r2SCAN + one-dimensional multiphonon theory with HSE06 coupling run on 4H-SiC (P6_3mc, hexagonal), Ag interstitial defect, total spin moment of 0 μB in the +1 charge state and 1 μB in the 0 charge state (remark: one charge is never the lowest (negative U); one vibration describes it poorly; other routes probably dominate; such values missed their lab check badly, and real capture can be far faster) finished: hole capture cross section by direct multiphonon emission at 300 K for the defect in charge state 0 = 1.1e-24 cm²
HSE06 + one-dimensional multiphonon theory run on diamond cubic Si (Fd-3m, cubic), Ge interstitial defect, total magnetization (μB): 1 for q = +1, 0 for q = 0, metastable minimum for q = +1 (remark: one charge is never the lowest (negative U); from an extrapolated curve; other routes probably dominate; such values missed their lab check badly, and real capture can be far faster) finished: direct multiphonon electron capture cross-section at 300 K, charge state +1 = 3.6e-18 cm², direct multiphonon electron capture cross-section at 150 K, charge state +1 = 5.8e-21 cm², direct multiphonon electron capture cross-section at 450 K, charge state +1 = 7.1e-17 cm², direct multiphonon rate coefficient for electron capture at T = 300 K into the defect with initial charge q = +1 = 7.6e-11 cm³/s, thermal activation energy of σn near 300 K, electron capture at q = +1 = 0.21 eV
HSE06 + one-dimensional multiphonon theory run on monoclinic Ga2O3, C interstitial defect, total spin moment of 0 μB in the +2 charge state and 1 μB in the +1 charge state (remark: one charge is never the lowest (negative U); from an extrapolated curve; other routes probably dominate; such values missed their lab check badly, and real capture can be far faster) finished: direct multiphonon electron capture cross-section at 300 K, charge state +2 = 3.4e-17 cm², direct multiphonon electron capture cross-section at 150 K, charge state +2 = 5.1e-18 cm², direct multiphonon electron capture cross-section at 450 K, charge state +2 = 1e-16 cm², direct multiphonon rate coefficient for electron capture at T = 300 K into the defect with initial charge q = +2 = 7.7e-10 cm³/s, thermal activation energy of σn near 300 K, electron capture at q = +2 = 0.08 eV
DD-r2SCAN + one-dimensional multiphonon theory with HSE06 coupling run on Ga1 In1 O4 Zn1 (P2/m, monoclinic), Li dopant on a Zn site adjacent to an In vacancy, cation-ordered structure, In site coordinated by 6 O, average distance 2.19 Å, total magnetic moment 2 μB for q = 0 and 1 μB for q = -1 (remark: the same atoms are lower as another defect; from an extrapolated curve; such values missed their lab check badly, and real capture can be far faster) finished: direct multiphonon electron capture cross-section at 300 K, charge state 0 = 2.8e-18 cm²
HSE06 + one-dimensional multiphonon theory run on β-Si3N4 (P63/m), C on Si's site next to interstitial H, net spin 1 μB at charge 0 and 0 μB at charge -1, in a metastable form at charge 0 (remark: it has rearranged away from the named sites; one charge is never the lowest (negative U); from an extrapolated curve; other routes probably dominate; near or past the s-wave limit, so it only shows fast capture; such values missed their lab check badly, and real capture can be far faster) finished: hole capture cross section by direct multiphonon emission at 300 K for the defect in charge state -1 = 3.9e-15 cm², hole capture cross section by direct multiphonon emission at 150 K for the defect in charge state -1 = 6.7e-15 cm², hole capture cross section by direct multiphonon emission at 450 K for the defect in charge state -1 = 3.5e-15 cm², hole capture coefficient Cp at 300 K by direct multiphonon capture, initial charge state -1 = 4.5e-08 cm³/s, apparent activation energy Eσ for hole capture at charge -1, from the cross-section near 300 K = -0.01 eV
HISS + one-dimensional multiphonon theory with HSE06 coupling run on m-ZrO2, Zr vacancy, total spin moment of 1 μB in the -3 charge state and 0 μB in the -4 charge state (remark: one charge is never the lowest (negative U); the host also self-traps holes; from an extrapolated curve; near or past the s-wave limit, so it only shows fast capture; such values missed their lab check badly, and real capture can be far faster) finished: hole capture cross section by direct multiphonon emission at 300 K for the defect in charge state -4 = 7.9e-15 cm²
HSE06 + one-dimensional multiphonon theory run on alpha-quartz SiO2 (P3221), interstitial C, net spin 0 μB at charge 0 and 1 μB at charge -1 (remark: one vibration describes it poorly; such values missed their lab check badly, and real capture can be far faster) finished: direct multiphonon electron capture cross-section at 300 K, charge state 0 = 1.1e-18 cm², direct multiphonon electron capture cross-section at 150 K, charge state 0 = 1.3e-18 cm², direct multiphonon electron capture cross-section at 450 K, charge state 0 = 1.1e-18 cm², direct multiphonon rate coefficient for electron capture at T = 300 K into the defect with initial charge q = 0 = 1.8e-11 cm³/s, thermal activation energy of σn near 300 K, electron capture at q = 0 = 0.00 eV
r2SCAN + one-dimensional multiphonon theory with HSE06 coupling run on m-HfO2, Os dopant on a Hf site, total spin moment of 2 μB in the +2 charge state and 3 μB in the +1 charge state (remark: a lower electronic state was found; the carrier changes its orbital on the way; the host also self-traps holes; from an extrapolated curve; other routes probably dominate; such values missed their lab check badly, and real capture can be far faster) finished: hole capture cross section by direct multiphonon emission at 300 K for the defect in charge state +1 = 3.6e-19 cm²
r2SCAN + one-dimensional multiphonon theory with HSE06 coupling run on zircon-type HfSiO4, O vacancy, total spin moment of 1 μB in the -1 charge state and 0 μB in the -2 charge state (remark: one charge is never the lowest (negative U); the spin is unsure; a lower electronic state was found; the repulsion is overstated; such values missed their lab check badly, and real capture can be far faster) finished: direct multiphonon electron capture cross-section at 300 K, charge state -1 = 1.6e-19 cm²
HISS + one-dimensional multiphonon theory with HSE06 coupling run on zinc-blende SiGe (F-43m), interstitial Co, an ordered alloy, net spin 2 μB at charge +1 and 3 μB at charge 0 (remark: other routes probably dominate; such values missed their lab check badly, and real capture can be far faster) finished: direct multiphonon electron capture cross-section at 300 K, charge state +1 = 1.2e-14 cm²
DD-r2SCAN + one-dimensional multiphonon theory with HSE06 coupling run on wurtzite GaN (P6_3mc, hexagonal), F dopant on a N site adjacent to a Ga vacancy, total spin moment of 1 μB in the 0 charge state and 0 μB in the -1 charge state (remark: other routes probably dominate; depends on where the coupling is taken; such values missed their lab check badly, and real capture can be far faster) finished: direct multiphonon electron capture cross-section at 300 K, charge state 0 = 3.4e-24 cm²
DD-r2SCAN + one-dimensional multiphonon theory with HSE06 coupling run on diamond-cubic Ge (Fd-3m, cubic), substitutional Ag dopant, total spin moment of 0 μB in the +1 charge state and 1 μB in the 0 charge state (remark: the spin is unsure; depends on the cell's size; from an extrapolated curve; such values missed their lab check badly, and real capture can be far faster) finished: hole capture cross section by direct multiphonon emission at 300 K for the defect in charge state 0 = 4.4e-14 cm²
DD-r2SCAN + one-dimensional multiphonon theory with HSE06 coupling run on ordered Hf0.5Zr0.5O2 (Pc, monoclinic), O vacancy, 2Hf+2Zr-coordinated O site (mean 2.19 Å), net spin polarization 1 μB in the -1 charge state and 0 μB in the -2 charge state (remark: such values missed their lab check badly, and real capture can be far faster) finished: direct multiphonon electron capture cross-section at 300 K, charge state -1 = 2.3e-16 cm²
r2SCAN + one-dimensional multiphonon theory with HSE06 coupling run on cubic InP (F-43m, cubic), Ir dopant on an In site, total spin moment of 2 μB in the 0 charge state and 3 μB in the -1 charge state (remark: the spin is unsure; such values missed their lab check badly, and real capture can be far faster) finished: direct multiphonon electron capture cross-section at 300 K, charge state 0 = 1.1e-16 cm²
DD-r2SCAN + one-dimensional multiphonon theory with HSE06 coupling run on zinc-blende ZnSe (F-43m), Ni on Zn's site, net spin 2 μB at charge 0 and 1 μB at charge -1 (remark: other routes probably dominate; such values missed their lab check badly, and real capture can be far faster) finished: direct multiphonon electron capture cross-section at 300 K, charge state 0 = 3.1e-20 cm²
HSE06 + one-dimensional multiphonon theory run on α-Al2O3 (R-3c, rhombohedral), H interstitial defect, total spin moment of 0 μB in the +1 charge state and 1 μB in the 0 charge state (remark: one charge is never the lowest (negative U); one vibration describes it poorly; from an extrapolated curve; other routes probably dominate; such values missed their lab check badly, and real capture can be far faster) finished: direct multiphonon electron capture cross-section at 300 K, charge state +1 = 1.4e-18 cm², direct multiphonon electron capture cross-section at 150 K, charge state +1 = 2.3e-18 cm², direct multiphonon electron capture cross-section at 450 K, charge state +1 = 2.7e-18 cm², direct multiphonon rate coefficient for electron capture at T = 300 K into the defect with initial charge q = +1 = 2.7e-11 cm³/s, thermal activation energy of σn near 300 K, electron capture at q = +1 = 0.01 eV
DD-r2SCAN + one-dimensional multiphonon theory with HSE06 coupling run on wurtzite AlN, Si dopant on a N site, total spin moment of 1 μB in the +4 charge state and 2 μB in the +3 charge state (remark: it has rearranged away from the named sites; one charge is never the lowest (negative U); an unsure charge correction; one vibration describes it poorly; from an extrapolated curve; the repulsion is overstated; such values missed their lab check badly, and real capture can be far faster) finished: hole capture cross section by direct multiphonon emission at 300 K for the defect in charge state +3 = 2.8e-22 cm²
r2SCAN + one-dimensional multiphonon theory with HSE06 coupling run on N2 O1 Si2 (Cmc2_1, orthorhombic), Sn dopant on a Si site, total spin moment of 1 μB in the -1 charge state and 0 μB in the -2 charge state (remark: one charge is never the lowest (negative U); one vibration describes it poorly; other routes probably dominate; such values missed their lab check badly, and real capture can be far faster) finished: hole capture cross section by direct multiphonon emission at 300 K for the defect in charge state -2 = 4.1e-19 cm²